HSE06-D3(BJ)//r²SCAN+rVV10 predicts that the reaction Al(DME)* + 3 F* → Al vacancy + AlF3(DME)(g) (DME = 1,2-dimethoxyethane) at a top Al atom (originally bonded to 5 F) on fivefold-coordinated site on the α-AlF₃ (011̄2) surface (1.92 nm² cell) (remark: not checked against measurements) has an E_des(etch product) of 6.04 eV.

r²SCAN+rVV10 predicts that the reaction Zr(py)2* + 4 F* → Zr vacancy + ZrF4(py)2(g) (py = pyridine) at a top Zr atom (originally bonded to 6 F) on ZrF₄ in amorphous form (1.39 nm² cell) (remark: not checked against measurements; one site of one small amorphous model) has an E_des(etch product) of 3.97 eV.